First-principles data

With N12, we obtain for a neutral As interstitial in triclinic In6GaAs6Sb [P1, No. 1] (28-atom host supercell, chemical potentials taken from the elemental phases) (remark: doubtful) a defect formation enthalpy ΔHf of 2.23 eV. Calculations on a neutral Hf-site vacancy in tetragonal intermetallic HfPt6Ag [P4/mmm, No. 123] (32-atom host supercell, chemical potentials taken from the elemental phases) with AM05 (remark: doubtful: it includes the strain energy of another functional's geometry) yield a defect formation enthalpy ΔHf of 6.33 eV. Calculations on the neutral F interstitial in monoclinic Pb4SnS4Se [Cm, No. 8] (30-atom host supercell, chemical potentials taken from the elemental phases) with r2SCAN yield a defect formation enthalpy ΔHf of -2.31 eV. Calculations on neutral antisite Hf on the vanadium sublattice (site 1 of 4) in trigonal intermetallic HfV8W3 [P3m1, No. 156] (36-atom host supercell, chemical potentials taken from the elemental phases) with PBEsol yield a defect formation enthalpy ΔHf of 1.28 eV. Calculations on a neutral Mg-site vacancy in monoclinic intermetallic Mg2YCu9 [C2/m, No. 12] (36-atom host supercell, chemical potentials taken from the elemental phases) with r2SCAN yield a defect formation enthalpy ΔHf of 1.88 eV. With r²SCAN-L, we obtain for a neutral Sn interstitial in trigonal titanium tin oxide (Ti6Sn2O) [P-3m1, No. 164] (27-atom host supercell, chemical potentials taken from the elemental phases) (remark: doubtful: it includes the strain energy of another functional's geometry) a defect formation enthalpy ΔHf of 4.87 eV. Calculations on a neutral In vacancy (site 4 of 6) in In6Ga2Te3Se5 [P3m1] (48-atom cell, from the pure elements) with PET-OMat-S+D3(BJ) (machine-learned potential) yield a defect formation enthalpy ΔHf of 1.58 eV. Calculations on a neutral Si vacancy (site 2 of 3) in Sr3La3Si4 [C2] (30-atom cell, from the pure elements) with PBEsol yield a defect formation enthalpy ΔHf of 1.97 eV. Calculations on a neutral Cu-site vacancy in cubic copper aluminate [Fd-3m, No. 227] (28-atom host supercell, chemical potentials taken from the elemental phases) with PBEsol yield a defect formation enthalpy ΔHf of 3.19 eV. With PET-OMat-S (machine-learned potential), we obtain for a neutral Ir interstitial in tetragonal intermetallic SrNbIr2Al [I-4m2, No. 119] (25-atom host supercell, chemical potentials taken from the elemental phases) a defect formation enthalpy ΔHf of 2.01 eV. Calculations on a neutral Na vacancy in KNaAl2Si2 [P4mm] (48-atom cell, from the pure elements) with PET-OMat-S+D3(BJ) (machine-learned potential) yield a defect formation enthalpy ΔHf of 0.99 eV. Calculations on a neutral N-site vacancy (site 4 of 4) in triclinic ordered Si0.5Ge1.5N2O [P1, No. 1] (30-atom host supercell, chemical potentials taken from the elemental phases) with PBEsol (remark: doubtful: the cell isn't fully relaxed) yield a defect formation enthalpy ΔHf of 3.57 eV.